crystal  symmetry  case  method  remark  result
IrMg3O6  R-3, #148  (0001)-plane biaxial strain: -2%  r²SCAN  -  strain perpendicular to the (0001) plane 2.100 %
MnNi5Al  P4/mmm  -  HSE12  not the ground state; doubtful: it relaxed to a cell whose proportions differ from the given one's by over 8%  cell volume per atom 12.8 A^3/atom
K2CP2  C2/m, #12  -  LAK  -  cell volume per atom 28.8 A^3/atom
Ti3Nb2ZrGe2Si  Amm2, #38  -  PBEsol  doubtful: two programs disagree under PBEsol  extinction coefficient at 589 nm 3.116
ReV  Pm-3m, #221  -  LDA  -  density of states within about 0.2 eV of the Fermi energy 0.493 states/eV per atom; mean carrier speed at the Fermi energy 5.143 10⁵ m/s
IF5 (iodine pentafluoride)  Cmc21, #36  (001)-plane biaxial strain: +3%  HSE06+D3  -  theoretical bandgap 6.57 eV
PtFeBaP2  F222, #22  -  rev-vdW-DF2  -  theoretical bandgap 0.00 eV
ordered In0.4Al0.6P  R3m, #160  (0001)-plane biaxial strain: -1%  GFN1-xTB (tight binding)  -  cell volume per atom 23.1 A^3/atom
TaTl2SCl5  I4mm, #107  -  BLYP  -  theoretical bandgap 2.15 eV
VMgO2  C2/m, #12  -  r²SCAN  -  effective mass of electrons 1.20 mₑ
In4ZnMgO8  Amm2, #38  -  HSE06  -  theoretical Eg^dir 2.726 eV; optical transition energy (median) 9.347 eV
ordered Ta0.5Nb0.5Se4  P422, #89  -  PET-OMat-S (machine-learned potential)  -  bulk modulus K 51 GPa
ordered Cs2.5K0.5As  P-6m2, #187  -  r²SCAN  -  cell volume per atom 46.9 A^3/atom
CuSr  R-3m, #166  -  r²SCAN  -  cell volume per atom 31.2 A^3/atom
BeCaP2Te3Se3  P1, #1  -  PET-MAD-S 1.6+D3(BJ) (machine-learned potential)  -  formation energy per atom -0.53 eV atom⁻¹
Hf8Cr  I4/mmm  on the lattice of Nb8Cr  HSE06  -  density of states within about 0.2 eV of the Fermi energy 0.993 states/eV per atom
HgCdBe6Se8  F-43m, #216  -  r²SCAN  -  onset energy of strong light absorption (abs. coeff. 10/μm) 3.345 eV; reflectivity R(λ = 589 nm) 21.91 %; real part of the complex refractive index at 589 nm 2.760; extinction coefficient at 589 nm 0.008; real part of the complex refractive index at 193 nm 2.912; extinction coefficient at 193 nm 2.282
SnY2MgO6  P-6m2, #187  -  MACE-MPA-0 (machine-learned potential)  without LO-TO splitting  top zone-centre optical mode 665 1/cm
In9Ir2Sr  P6/mmm, #191  under biaxial strain of +2.4% in the (11-20) plane, other dimensions fixed  r²SCAN  -  mean nearest-neighbour distance 2.879 Å; minimum first-shell coordination distance d_min of Sr 3.888 Å; maximum distance from Sr to its first-shell neighbors 4.548 Å
Mo3SnSSe7  P3m1, #156  -  rVV10  -  D_calc 6.186 g cm⁻³; mean nearest-neighbour distance 2.623 Å; a-axis lattice constant 3.400 Å; unit cell dimension c 26.58 Å; mean Sn-site bond distance (CN = 6) 2.823 Å
AgMoCl6  R-3, #148  uniaxial strain ε = +1% along [1-100]  PET-OMat-S (machine-learned potential)  -  total energy per atom referenced to zero strain 0.093 meV per atom; uniaxial stress (tension positive) 0.110 GPa
H3PO4 (phosphoric acid)  Cm, #8  -  HSE06+D3  doubtful: it relaxed to a cell whose proportions differ from the given one's by over 8%  effective mass of electrons 0.52 mₑ
TaCoSe5  Cmcm  +1.5% uniaxial strain along [100]  PBEsol+DMFT  -  long-time d-shell moment in the paramagnet (maximum over sites) 0.256 Bohr magnetons; highest instantaneous on-site magnetic moment of the d electrons 1.381 Bohr magnetons; ratio of the quasiparticle effective mass to the band mass 1.178
Co6TaHfSc4  I4/mmm, #139  -  SevenNet-0 (machine-learned potential)  -  Voigt–Reuss–Hill shear modulus 26.34 GPa; VRH Young's modulus 74.04 GPa; elastic tensor component C11 177.3 GPa; elastic tensor component C12 109.5 GPa; elastic tensor component C13 110.1 GPa; elastic tensor component C33 159.8 GPa
GaAlZn8Ti10  I4/mmm, #139  -  HSE06  -  density of states within about 0.4 eV of the Fermi energy 0.675 states/eV per atom
Cd3In4  R-3m, #166  at 1.5 gigapascals  r²SCAN  -  density of states within about 0.2 eV of the Fermi energy 0.398 states/eV per atom
Ti3GaC  Pm-3m  -1.5% biaxial strain in the (001) plane  HSEsol+SOC  -  density of states within about 0.2 eV of the Fermi energy 0.425 states/eV per atom; total energy per atom referenced to zero strain 8.698 meV per atom; average in-plane stress (tensile positive) -6.965 GPa
CaSiN2 (calcium silicon nitride)  I-42d, #122  -  HSE06+BSE  -  exciton binding energy (lowest direct state) 0.639 eV; spectral position of the lowest-energy bright exciton 4.958 eV; BSE refractive index at 589 nm 2.213
In2Ge2O7 (indium germanate)  C2/m, #12  at 9 gigapascals  r²SCAN  -  Debye temperature from elastic wave velocities 435.1 K
Ni7Pt5  Cm, #8  -  EAM (force field)  -  bulk modulus K 202 GPa
CoRh5  P-3m1, #164  (0001)-plane biaxial strain: +0.5%  PBEsol  -  net magnetic moment μ 0.32 μB per atom
YGaCO  R-3m  -  r²SCAN  -  cell volume per atom 13.7 A^3/atom